We ran RPBE + defect scattering theory on substitutional N (N_Si) in the off-centre configuration in Ta2Si [I4/mcm, No. 140] (remark: not checked against measurements; spin-orbit coupling would change it) and found that its residual resistivity in the dilute limit (averaged over directions) is 37.7 μΩ cm per at.%. We ran r2SCAN-D4//ωB97X-D3(BJ) on an intermediate of the gas-phase oxidative addition RhCl(CO)2 + H2 → RhH2Cl(CO)2 (singlet, with both the old and the new bonds) (remark: not checked against measurements) and found that its enthalpy at 298 K relative to the separated reactants is -38.0 kJ/mol.